- amorphous Al2O3 film surface carrying 7.2 fluorine atoms per nm², reaction AlH2* + F* + H2(g) → AlH3* + HF(g) at a top Al atom (originally bonded to 2 O and 2 F), 1.11 nm² cell: rev-vdW-DF2//r2SCAN+rVV10 (remark: not checked against measurements; a state may be metastable; one patch of a glass that a learned potential made; the surface is metastable, as it has a lower form) reaction energy of the ligand's uptake 2.40 eV
- β-ZrF4(100), reaction ZrCl2* + F* + SiCl4(g) → ZrCl3* + SiFCl3(g) at a top Zr atom (originally bonded to 6 F), 1.54 nm² cell: rev-vdW-DF2//r2SCAN+rVV10 (remark: not checked against measurements; a state may be metastable) reaction energy of the ligand's uptake 0.11 eV
- α-AlF3(01-12) with one extra AlF3 formula unit, reaction Al(NMe2)2* + F* + Ga(NMe2)3(g) → Al(NMe2)3* + GaF(NMe2)2(g) at the added Al atom (originally bonded to 5 F), 1.92 nm² cell: HSE06-D3(BJ)//r2SCAN+rVV10 (remark: not checked against measurements) reaction energy of the ligand's uptake 0.54 eV
- amorphous HfO2 at zero adsorbate coverage, reaction Hf* + Hhfac(g) → Hf(hfac)* + H* (on O) at a top Hf atom (originally bonded to 5 O), 1.19 nm² cell: rev-vdW-DF2//r2SCAN+rVV10 (remark: not checked against measurements; one patch of a glass that a learned potential made) reaction energy of the ligand's uptake -2.92 eV
- bare monoclinic HfO2(-111), reaction Hf(CF3COO)3* + CF3COOH(g) → Hf(CF3COO)4* + H* (on O) at a top Hf atom (originally bonded to 6 O), 1.31 nm² cell: ωB97M-V//r2SCAN+rVV10 (remark: not checked against measurements; a state may be metastable) reaction energy of the ligand's uptake -1.16 eV
- (01-12) facet of InF3, reaction In* + F* + SiBr4(g) → InBr* + SiFBr3(g) at a top In atom (originally bonded to 6 F), 1.17 nm² cell: r2SCAN+rVV10 (remark: not checked against measurements) reaction energy of the ligand's uptake -1.05 eV